At the DFT (r2SCAN) level, MoTiZr [Imma, orthorhombic] shows a permittivity at 633 nm (ε1) of 4.4 and a permittivity at 633 nm (ε2) of 32.

At the DFT (r2SCAN) level, AgNi₃O [Pm-3m, cubic] shows a mean Bader basin volume (Ni) of 10.8 Å³, a mean Bader basin volume (Ag) of 16.7 Å³ and a mean Bader basin volume (O) of 7.7 Å³.

According to r2SCAN+rVV10 shifted to the HSE06 gap, PbSr₃Cl₈ [I4/mmm, tetragonal] has an onset of direct absorption at 1 per μm of 5.89 eV, a calculated onset above band gap of 0.47 eV, an onset of direct absorption at 10 per μm of 5.93 eV, a direct absorption at 589 nm of 0.00 per μm and an efficiency of an ideal solar cell 0.5 μm thick by direct absorption of 0.0 %.

According to DFT (r2SCAN), Pr4(SeO3)2(SeO4)F6 [C2/c] has a mean Bader basin volume (Pr) of 16.1 Å³, a mean Bader basin volume (Se) of 14.5 Å³, a mean Bader basin volume (O) of 15.0 Å³ and a mean Bader basin volume (F) of 12.0 Å³.

At the DFT (r2SCAN) level, the 119Sn Mössbauer spectrum of CeCu5Sn [Pnma] shows an isomer shift against CaSnO3 or SnO2 (Sn) of 1.57 mm/s, a quadrupole splitting (Sn) of 0.66 mm/s, a field gradient Vzz (Sn) of -7.98 ×10²¹ V/m² and a field gradient's asymmetry (Sn) of 0.08.

At the r2SCAN+rVV10 level, Rb3Np2ZrS6 [C2/m] shows an electrons per atom (filled shells, Rb 4p) of 6.0, a band centre from the Fermi level (filled shells, Rb 4p) of -12.62 eV, an electrons per atom (filled shells, Np 6d) of 2.0, an electrons per atom (filled shells, Np 5f) of 4.2, a band centre from the Fermi level (filled shells, Np 5f) of -1.18 eV and an electrons per atom (filled shells, Zr 4d) of 2.7.

According to DFT (r2SCAN), Ta4AlGeC2 [P-6m2] has an absorption of a small sphere in water (400 to 700 nm) of 14 μm²/μm³ and an absorption of a small sphere in water (700 to 1350 nm) of 4.9 μm²/μm³.

At the r2SCAN+rVV10 level, MnAg₂SiSe₄ [I-42m, tetragonal] shows a volume of 24.4 Å³ per atom.

According to r2SCAN+rVV10, Ag₂GeTe₃ [Cmc2₁, orthorhombic] has a mean Bader charge (Ag) of 0.14 e, a mean Bader charge (Ge) of 0.45 e and a mean Bader charge (Te) of -0.24 e.

According to DFT (r2SCAN), MgLa₅ [P4/mmm, tetragonal] has a shear modulus of 16.4 GPa, a Young's modulus of 40.1 GPa, a Poisson ratio of 0.22, a density of 5.47 g/cm³, a hydrostatic bulk modulus of 23.6 GPa and a universal anisotropy index of 2.5.

According to DFT (r2SCAN), RbNaCd3O4 [Cm] has a distance to the next valence band of 0.10 eV.

At the r2SCAN+rVV10 level, BiBa₂S₃ [Immm, orthorhombic] shows a states at the Fermi level per eV per atom of its element (Ba 5d) of 0.021, a states at the Fermi level per eV per atom of its element (Bi 6s) of 0.007, a states at the Fermi level per eV per atom of its element (Bi 6p) of 0.31 and a states at the Fermi level per eV per atom of its element (S 3p) of 0.050.

At the DFT (r2SCAN) level, Au2InGaO6 [C2/c] shows a gap slope with pressure of 17.7 meV/GPa, a calculated gap slope with log volume of -2.54 eV, a calculated least direct gap slope with log volume of -1.98 eV and a hydrostatic bulk modulus of 144 GPa.

According to DFT (r2SCAN), NpBa₂Cs₂O₆ [C2/m, monoclinic] has a volume of 23.4 Å³ per atom.

According to DFT (r2SCAN), PdMn₂N [Pmmn, orthorhombic] has a mean Bader basin volume (Mn) of 10.2 Å³, a mean Bader basin volume (Pd) of 18.2 Å³ and a mean Bader basin volume (N) of 10.3 Å³.

At the hybrid DFT (HSE06) level, MnPbKBr₆ [P-31c, trigonal] shows a sizes of the largest moments within atomic spheres (Mn) of 4.55 μB and a sizes of the largest moments within atomic spheres (Pb) of 0.17 μB.